Calculated properties

Ag2InGe (Pmma) by DFT-r2SCAN => formation energy ΔEcp relative to the most competing phases 126 meV/atom, E_coh 2.92 eV/atom, total density of states (TDOS) at EF 0.31 per eV per atom
La2SbO5 (P-1) by r2SCAN+rVV10 => ΔEf -3.00 eV/atom
KCo₂N₂ (I4/mcm, #140) by DFT-r2SCAN => magnetic moment per atom 0.00 μB per atom
ScNi3H (Pm-3m) by DFT-r2SCAN => atomic volume 10.2 Å³ per atom
SiO (C2221) by DFT-r2SCAN => theoretical density 2.40 g/cm^3, formation energy ΔEcp relative to the most competing phases 67 meV/atom, E_coh 5.95 eV/atom [experimental value: SiO (phase not stated): density = 2.1 g/cm³]
Ca₃CSe (Cm, #8) by DFT-r2SCAN => magnetic moment per atom 0.00 μB per atom
Li₁₆Ba₃Te₁₁ (P4/mmm, #123) by r2SCAN+rVV10 => atomic volume 25.6 Å³ per atom
ZrNb2Fe5 (P63mc), (10-10) surface by DFT-r2SCAN => specific surface energy 2.45 J/m2
Cu₂V₆O₁₅ (C2/m, #12), double counting: fixed, bands: pbesol, kelvin: 600 by PBEsol+DMFT at 600 K with a fixed double counting => DMFT magnetic-ion character of the band-edge states (lesser of the two edge values, 0 if there is no gap or a broad band defines it) 0.00 %
Mn₅PtAs₂ (P2₁/c, #14) by r2SCAN+rVV10 => theoretical density 7.95 g/cm^3, formation energy ΔEcp relative to the most competing phases 132 meV/atom, E_coh 4.03 eV/atom, total density of states (TDOS) at EF 0.39 per eV per atom
FeHfZrS5 (P21/m) by r2SCAN+rVV10 => ΔEf -1.46 eV/atom
chlorate of potash (I-43m, #217) by DFT-r2SCAN => bulk modulus B0 21 GPa